Simulation summary

Formula & Symmetry & Case & Method & Remark & Result \\
\hline
splitting of a free SnBr$_{2}$ molecule into neutral SnBr and Br fragments & - & - & PBE0-D3(BJ)//ωB97X-D3(BJ) & not checked against measurements & BDE at 0 K 3.36 eV \\
H interstitial in amorphous InGaZnO$_{4}$ & - & mean over 3 sites with 1 Ga around the site, Fermi level at the conduction band minimum, against ½H2 & HSE06 & a learned potential made the glass; not checked against measurements & formation energy in charge state -1 (hydride configurations only for charge -1) 1.08 eV \\
bare monoclinic ZrO2(-111) & - & reaction Zr(HCOO)4* + 4 H* (on O) → Zr vacancy holding 4 H + Zr(HCOO)4(g) at a top Zr atom (originally bonded to 6 O), 1.33 nm² cell & rev-vdW-DF2//r2SCAN+rVV10 & not checked against measurements; a state may be metastable & energy cost of releasing the etch product from the surface into the gas phase 5.10 eV \\
interstitial H near the interface of SiO2 on the polar faces of GaN & - & 3.9 Å into the amorphous SiO2 from interface 2, the N face, (000-1), of GaN against SiO2, bonded to 1 O at charge +1, bonded to 1 Ga at charge -1 & TASK & one site in one model; shallow levels aren't counted; probably a metastable form & preferred charge state in the p-type limit (Fermi level at the GaN VBM) 1 e; equilibrium charge state with E$_{F}$ at the conduction band edge of GaN -1 e \\
Ni & Fm-3m & Cl trapped at a vacancy, ferromagnetic, vacancies in equilibrium, under 1 bar of Cl2, if no compound forms & r2SCAN on rescaled RPBE geometries & not checked against measurements; this functional tends to overestimate metals' moments & common logarithm of the equilibrium Cl-to-host atom ratio in solid solution at 100 °C -35.4; common logarithm of the equilibrium Cl-to-host atom ratio in solid solution at 400 °C -20.8; common logarithm of the equilibrium Cl-to-host atom ratio in solid solution at 800 °C -14.0 \\
indium zinc oxide (amorphous, 1 In per 3 Zn) & - & Zn atom (bonded to 3 O and 1 H; to 4 O without the defect; 1.72 Å from the defect) at an O vacancy holding one H (charge +1; as H on metal; the missing O was bonded to 1 In and 3 Zn; nearest metals Zn at 2.0 Å, Zn at 2.0 Å, In at 2.4 Å, Zn at 2.4 Å and Zn at 3.2 Å) & LAK on r2SCAN geometries & such values missed their lab check; a learned potential made the glass & electric quadrupole interaction constant C_Q(⁶⁷Zn) 16.5 MHz \\
Al substituting for Sc at the asymmetric 35.4° grain boundary (1 -4 1)/(-11 -4 5) (Σ27) in L12 Al3Sc & - & lowest arrangement found, 0.94 antisite atoms per nm² & PBEsol & not checked against measurements & total segregation energy divided by the number of antisite atoms (from substitutional sites in bulk Al$_{3}$Sc, negative if bound) -1.75 eV \\
amorphous In-Ga-Zn-O (In:Ga:Zn = 5:1:3) & - & Zn atom (bonded to 4 O; to 5 O without the defect; 3.99 Å from the defect) at an O vacancy (charge 0; the missing O was bonded to 2 In, 1 Ga and 1 Zn; nearest metals Ga at 1.7 Å, Zn at 1.7 Å, In at 2.5 Å, In at 3.0 Å and Ga at 3.5 Å) & r2SCAN & not checked against measurements; a learned potential made the glass; with the core hole its sign may differ & initial-state zinc 1s core-electron binding energy minus its mean value in the film without defects -0.60 eV; defect-induced initial-state shift in the Zn 1s binding energy of the same atom -0.04 eV \\